First-principles data

1. gas-phase dissociative ionization e⁻ + SeH(OiPr) → SeH⁺ + OiPr + 2 e⁻: r²SCAN-D4//ωB97X-D3(BJ) (remark: not checked against measurements) 0 K thermochemical threshold energy 11.87 eV
2. substitutional Si on the Ni sublattice at the Σ9 (221)/[1-10] STGB in CsCl-type NiAl, X_Ni substitutional at the GB, distance to GB plane 2.7 Å, one X atom per 0.74 nm²: r²SCAN (remark: not checked against measurements) ΔE_seg from a substitutional site in bulk NiAl (negative = attractive) -0.94 eV